Calculations on Ba₃HfN₆Ti₂ [#12] with DFT (r2SCAN) yield a calculated bandgap energy of 1.18 eV.

Calculations on KCa6V4O17 [C2/m] with r²SCAN+U yield a calculated bandgap energy of 0.95 eV.

With hybrid DFT (HSE06), we obtain for BaN₂Ti [#152] a calculated bandgap energy of 2.48 eV.

Calculations on AuHgITe [#51] with HSE06+D3 yield a calculated bandgap energy of 1.24 eV.

Calculations on NbTe2I2 [P-1] with G0W0 with spin-orbit coupling yield a calculated bandgap energy of 1.16 eV.

Calculations on hexagonal GeSb₄Te₇ with hybrid DFT (HSE06) yield a calculated bandgap energy of 0.55 eV. In the lab, GeSb4Te7 (amorphous) shows an optical gap of 0.5 eV (film, optical transmission).

Calculations on GdMg₁₁O₃₆Si₁₂ [#25] with DFT (r2SCAN) yield a calculated bandgap energy of 0.77 eV.

With hybrid DFT (HSE06), we obtain for AlCrO₆V₂ [#73] a calculated bandgap energy of 2.70 eV.

Calculations on AlB₃C₃ [#182] with hybrid DFT (HSE06) yield a calculated bandgap energy of 1.08 eV.

With hybrid DFT (HSE06), we obtain for As₂CaZn₂ [#164] a calculated bandgap energy of 1.30 eV.

With hybrid DFT (HSE06), we obtain for ordered W₀.₅Mo₀.₅O₃ [#156] a calculated bandgap energy of 3.44 eV.

With hybrid DFT (HSE06), we obtain for langbeinite-type Cs₂Mg₂O₁₂W₃ a calculated bandgap energy of 6.39 eV.

Calculations on Al₄Cu₆S₈Se₈Zn₇ [#1] with hybrid DFT (HSE06) yield a calculated bandgap energy of 2.02 eV.

Calculations on CdO₄Sr₃ [#217] with hybrid DFT (HSE06) yield a calculated bandgap energy of 3.66 eV.

With hybrid DFT (HSE06), we obtain for O₁₂ScY₇ [#15] a calculated bandgap energy of 5.57 eV.

With r²SCAN+rVV10, we obtain for Al₂CaTe₄ [#97] a calculated bandgap energy of 1.73 eV.

With hybrid DFT (HSE06), we obtain for O₂Ti [#59] a calculated bandgap energy of 4.77 eV. Experiment gives O2Ti (phase not stated) a band gap of 3.03 eV (0 K).

Calculations on CaGeMgO₇SiSr [#4] with hybrid DFT (HSE06) yield a calculated bandgap energy of 5.80 eV.

Calculations on MgCdZnAs2 [P3m1] with G0W0 with spin-orbit coupling yield a calculated bandgap energy of 0.63 eV.

With DFT (r2SCAN), we obtain for Cu₅Pd₄ [#139] a calculated bandgap energy of 0.00 eV.

Calculations on O₅SnTh₂ [#129] with hybrid DFT (HSE06) yield a calculated bandgap energy of 2.13 eV.

Calculations on CdIn₄S₄Se₄Zn [#6] with DD-r²SCANH with spin-orbit coupling yield a calculated bandgap energy of 1.89 eV.

With hybrid DFT (HSE06), we obtain for AlGaLi₂S₅Zn [#21] a calculated bandgap energy of 4.06 eV.

With hybrid DFT (HSE06), we obtain for Cd₇GdGeSe₈Te₇Zn₈ [#160] a calculated bandgap energy of 0.80 eV.